DFT results

- gaseous SbO(OH)2, name: dihydroxooxoantimony: ωB97M-V//ωB97X-D3(BJ) change in the cation's energy on relaxing from the neutral's geometry (the cation is rearranged) -1.44 eV, change in the anion's energy on relaxing from the neutral's geometry -0.46 eV
- bare W(110) surface, N atom (bonded to O, and to 3 W of the surface) of intact adsorbed NO, surface coverage 0.88 nm⁻²: r2SCAN ΔSCF on r2SCAN+rVV10 geometries (remark: not checked against measurements; at best metastable, as a reacted form is lower) core-level N 1s binding-energy shift (relative to N bonded to 3 H in gaseous NH3, after adding the adsorbate-free surface's work function) -2.38 eV, initial-state part of the N 1s shift (relative to N bonded to 3 H in gaseous NH3, after adding the adsorbate-free surface's work function) 3.01 eV, final-state (screening) part of the N 1s shift (relative to N bonded to 3 H in gaseous NH3, after adding the adsorbate-free surface's work function) -5.39 eV
- excess Y atom in non-crystalline Ta2N, seeded in the largest open-volume sites and relaxed, site-averaged: r2SCAN (remark: a learned potential made the glass) Bader charge of Y (at the easiest hop's saddle) 1.52 e, Bader volume of Y (at the easiest hop's saddle) 14.0 Å³, magnetic moment of Y (at the easiest hop's saddle) 0.0 μB, distance from Y to its nearest atom (at the easiest hop's saddle) 2.23 Å
- wurtzite gallium nitride [P63mc], H interstitial defect (H_i), charge 0, spin 1/2, about C3v symmetry, nucleus: H with 3 Ga at 2.05 Å and 3 N at 2.14 Å, part of the defect and with the most spin: DD-PBE0 on HSE06 geometries (remark: this charge is never the stable one) isotropic ¹H hyperfine coupling a 1155 MHz, axial ¹H hyperfine coupling b (A∥ = a + 2b) 0.76 MHz, net spin on the atom (in its Voronoi cell) 0.557 electrons
- near-interface N dangling bond with two N-Si back bonds in a nitrided-SiO2/Si(110) stack, depth 0.2 Å in Si at interface 2, E_F at the Si valence-band maximum, relative to isolated H2 molecules: HISS (remark: one site in one model; not checked against measurements) formation energy from the H-passivated site (charge -1) 2.91 eV
- rearranged F-bearing amorphous HfO2 surface in which 0.8 O atoms per nm² have each been replaced by 2 F, reaction O(surface) + 2 HF(g) → 2 F(surface) + H2O(g), 1.20 nm^2 surface supercell: HSE06//r2SCAN+rVV10 (remark: not checked against measurements; one patch of a glass that a learned potential made) mean reaction energy (from zero up to this coverage) -1.18 eV
- gas-phase reaction CH2F2 → CH2F + F: rev-vdW-DF2//PBE0-D3(BJ) (remark: not checked against measurements) reaction enthalpy at 298 K 514.9 kJ/mol
- Mo [Im-3m], W on Mo's site at the 1/2⟨111⟩ 71° mixed dislocation, Burgers vector 1/2⟨111⟩, line along ⟨111⟩, glide plane (110), one defect per 8.1 Å of line: PBEsol distance from W to its nearest atom (in the bulk) 2.71 Å, Löwdin charge of W (in the bulk) 0.13 e
- a free-standing (110) film of 9 cation layers cut from cubic (fluorite, Fm-3m) CeO2, bare: LDA on r2SCAN+rVV10 geometries (remark: not checked against measurements) surface energy (mean of both faces) 1.34 J/m², energy relative to the bulk cubic (fluorite, Fm-3m) phase 387.9 meV per cation, magnitude of the difference between its faces' vacuum levels 0.00 eV
- amorphous In-Ga oxide (In:Ga = 1:1), In atom (bonded to 5 O; to 4 O without the defect; 3.31 Å from the defect) at an O vacancy (charge +2; the missing O was bonded to 3 In and 1 Ga; nearest metals Ga at 2.0 Å, In at 2.3 Å, In at 2.5 Å, In at 2.7 Å and In at 3.3 Å): r2SCAN (remark: not checked against measurements; a learned potential made the glass; without the cell's charged background, about 0.2 eV higher per unit of positive charge; with the core hole its sign may differ) initial-state In 1s binding-energy shift (relative to its element's mean in the defect-free film) 0.29 eV, initial-state In 1s binding-energy shift (relative to the same atom without the defect) 0.07 eV
- 3-hexyne adsorbed on hydroxylated anatase TiO2(001), with 4.7 terminal OH per nm², adsorbed as the whole molecule, 0.78 per square nanometre: r2SCAN+rVV10 (remark: the real surface's reconstruction is left out) deformation energy of the surface 0.04 eV, deformation energy of the adsorbate 0.00 eV, interaction energy of the deformed adsorbate and surface -0.78 eV, nonlocal dispersion term of the adsorption energy -0.32 eV
- gas-phase dissociative electron attachment e⁻ + Al(C5Me5)Me2 → Al(C5Me5)Me + CH3⁻: B2GP-PLYP-D3(BJ)//ωB97X-D3(BJ) (remark: not checked against measurements) thermochemical threshold energy at 0 K 3.27 eV
- single Na adatom on the Cu(100) surface: r2SCAN+rVV10 (remark: this method missed its lab check on barriers) hopping diffusion barrier in the easiest direction 0.076 eV
- aqueous [SiO2F(OH)]²⁻, tetrahedral, singlet: B3LYP-D4/C-PCM with no outer waters O-H bond length of the most positive H 0.968 Å, zero-point energy 59.8 kJ/mol, coordination number of Si 4
- clean β-Si3N4(0001) slab, surface N atom (bonded to H and 2 Si; 0.3 Å below the adsorbate-free surface's top heavy atom) beside reacted MeOH (split into CH3O (on Si) and H (on N)), surface coverage 0.67 nm⁻²: PBEsol ΔSCF on r2SCAN+rVV10 geometries (remark: its lab check passed, but had no case like this; the surface is metastable, as it has a lower form; other products may be lower) core-level N 1s binding energy (from the vacuum level of the adsorbate-free surface, calibrated to one measured line) 403.52 eV, core-level N 1s binding-energy shift (relative to the substrate's own line) 0.71 eV
- cubic cadmium telluride [F-43m], 90° Lomer dislocation, b = 1/2⟨110⟩, line direction ⟨110⟩, slip plane (001), lowest-energy core found, periodic dislocation dipole, core separation 23 Å: r2SCAN (remark: not checked against measurements; the cell has little or no gap, so it may not be converged; microscopy shows another core structure; the crystal between the cell's cores is strongly sheared) shortest Cd-Te bond (at the Cd core) 2.72 Å, longest Cd-Te bond (at the Cd core) 3.01 Å, Cd-Cd bond length (at the Cd core) 2.62 Å
- layer of adsorbed CHC on Si-terminated ZrSi2(021) (lattice parameters c < a < b), cell cross-section 0.92 nm^2: optB88-vdW//rev-vdW-DF2 (remark: not checked against measurements; the surface itself rearranges; lies above a mixture of thinner and denser layers in rev-vdW-DF2) mean formation energy per adsorbate (7.6 per nm², against CH4(g) and H2(g)) 3.02 eV, mean formation energy per adsorbate (8.7 per nm², against CH4(g) and H2(g)) 3.12 eV, mean formation energy per adsorbate (10.9 per nm², against CH4(g) and H2(g)) 3.29 eV
- InGaZnO4 (amorphous, low density, 5.53 g/cm³), Ga atom (bonded to 4 O; 3.51 Å from the defect) at an O vacancy (charge 0; the missing O was bonded to 1 In, 1 Ga and 2 Zn; nearest metals Ga at 1.6 Å, Zn at 1.8 Å, In at 2.2 Å, Zn at 2.6 Å and Ga at 3.5 Å): r2SCAN (remark: not checked against measurements; a learned potential made the glass; with the core hole its sign may differ) initial-state Ga 1s binding-energy shift (relative to its element's mean in the defect-free film) 0.13 eV, initial-state Ga 1s binding-energy shift (relative to the same atom without the defect) -0.07 eV
- added Ga atom in a-SiN:H (H content 20 at.%), in charge state +1, mean value across supercells: r2SCAN (remark: the glass is a bond-switching model; the guest binds to a flaw of the glass in some cells) Bader charge of Ga (at the start of migration) 1.01 e, net spin moment (at the start of migration) 0 μB, distance from Ga to its nearest atom (at the start of migration) 1.73 Å, strain energy of the glass (at the start of migration) 3.60 eV
- HCO* dissociation to CH* + O* at the (10-15) surface of ruthenium: harmonic transition-state theory on optB88-vdW//rev-vdW-DF2 (remark: the same calculation in rev-vdW-DF2 missed its lab check on barriers) log10 of the forward rate constant in s⁻¹ (200 °C) 8.1, log10 of the forward rate constant in s⁻¹ (300 °C) 9.0, log10 of the forward rate constant in s⁻¹ (400 °C) 9.6, log10 of the backward rate constant in s⁻¹ (300 °C, per site at unit coverages) -0.1
- orthorhombic nickel monosilicide [Pnma], Si-site B (B_Si): r2SCAN + defect scattering theory (remark: not checked against measurements) residual resistivity in the dilute limit (averaged over directions) 3.07 μΩ cm per at.%, residual resistivity in the dilute limit (along a) 2.23 μΩ cm per at.%, residual resistivity in the dilute limit (along b) 4.00 μΩ cm per at.%, residual resistivity in the dilute limit (along c) 2.98 μΩ cm per at.%
- amorphous In2O3, O atom (bonded to 3 In; 2.74 Å from the defect) at interstitial H (charge -1; as H on metal; nearest metals In at 1.8 Å, In at 2.2 Å, In at 2.8 Å, In at 3.4 Å and In at 3.5 Å): LAK on r2SCAN geometries (remark: such values missed their lab check; a learned potential made the glass; usually not the lowest form at this charge) quadrupole coupling C_Q of ¹⁷O 4.93 MHz
- gas-phase dissociative ionization e⁻ + Si(NH2)(NMe2) → Si(NH2) + NMe2⁺ + 2 e⁻: CCSD(T)//ωB97X-D3(BJ) (remark: not checked against measurements; a ground state's spin is unsure; the ion is taken intact, though it has a lower isomer) thermochemical threshold energy at 0 K 12.73 eV
- monoclinic gallium oxide, N interstitial defect (N_i), at the energy minimum of the migration path: HSE06 (remark: a rival form or path lies close; not checked against measurements) lowest principal value of the elastic dipole (positive if it expands the crystal) (charge +3, Fermi level at the valence band top) 6.7 eV, middle principal value of the elastic dipole (positive if it expands the crystal) (charge +3, Fermi level at the valence band top) 11.4 eV, highest principal value of the elastic dipole (positive if it expands the crystal) (charge +3, Fermi level at the valence band top) 22.9 eV
- a-InGaZnO (In:Ga:Zn = 3:1:2), Ga atom (bonded to 4 O; 2.90 Å from the defect) at an O vacancy holding one H (charge +1; as H on metal; the missing O was bonded to 1 In, 1 Ga and 2 Zn; nearest metals Zn at 2.0 Å, Zn at 2.0 Å, In at 2.5 Å, Ga at 2.9 Å and Ga at 3.2 Å): r2SCAN (remark: not checked against measurements; a learned potential made the glass; without the cell's charged background, about 0.2 eV higher per unit of positive charge; with the core hole its sign may differ) initial-state Ga 1s binding-energy shift (relative to its element's mean in the defect-free film) 0.13 eV, initial-state Ga 1s binding-energy shift (relative to the same atom without the defect) -0.08 eV
- tetragonal (P42/nmc) Hf0.5Zr0.5O2, clamped to the polar phase's (101) plane at +2% biaxial strain, in its own lowest orientation, one quasi-random Hf16Zr16O64 cell: r2SCAN (remark: not checked against measurements; the tetragonal cell is distorted, and is tetragonal only on average) shortest edge of the pseudocubic cell 5.069 Å, middle edge of the pseudocubic cell 5.152 Å, longest edge of the pseudocubic cell 5.220 Å
- gas-phase reaction Si(SiMe3)(NMe2)3 → Si(NMe2)3 + SiMe3: a collision-limit estimate on r2SCAN-D4//PBE0-D3(BJ) (remark: not checked against measurements) log10 of an upper bound on the high-pressure rate constant in s⁻¹ (200 °C) -12.5, log10 of an upper bound on the high-pressure rate constant in s⁻¹ (300 °C) -6.8, log10 of an upper bound on the high-pressure rate constant in s⁻¹ (400 °C) -2.8
- La replacing Zr in the TiN(001)/m-ZrO2(010)/TiN(001) stack with 5.5 additional O per square nanometre, 2.8 Å from the electrode's outer plane at interface 1, at a site bonded to 7 O, 9.2×10¹³ per cm²: r2SCAN (remark: one site in one model; includes a wider rearrangement of the stack; another form of the defect shifts it differently; only its sign was checked against measurements) shift of the electron barrier (positive if the effective work function rises) 0.25 eV
- the reaction Al(CH3)2Cl* + IrCl(CO)3* → Al(CH3)2Cl2* + Ir(CO)3* on Al/Ir-terminated IrAl(110): rev-vdW-DF2 (remark: this method missed its lab check; only an estimate, as no saddle converged; further bonds break past the saddle) activation barrier from the separately adsorbed reactants 1.37 eV
- tetragonal polymorph of Hf0.5Zr0.5O2 (P42/nmc) with 6.25% of its cation sites taken by La and 6.25% by Ta, epitaxial constraint: polar phase (001), biaxial strain -2%, orientation of lowest energy for this phase, 1 SQS, Hf14Zr14La2Ta2O64: r2SCAN+rVV10 (remark: not checked against measurements) computed band gap (counting any defect levels) 4.30 eV
- S-doped puckered SnS monolayer, S on the Sn sublattice, free-standing: r2SCAN+rVV10 with spin–orbit coupling (remark: the same atoms are lower as another defect; such values missed their lab check) transition level above valence band (+2/0) -0.06 eV, transition level below conduction band (+2/0) 1.84 eV, transition level relative to the vacuum level (+2/0) -5.02 eV
- a (110) superlattice of rock-salt MgO and BeO, 1 and 1 cation planes in turn, stress-free, space group P21, pseudocubic axes a ≤ b: r2SCAN+rVV10 (remark: not checked against measurements; the rock-salt cell is probably only metastable) mean polar displacement of Mg along a 0.155 Å, mean polar displacement of Mg along b 0.000 Å, mean polar displacement of Mg along c 0.000 Å, ionic polarization from formal charges 57.5 μC/cm²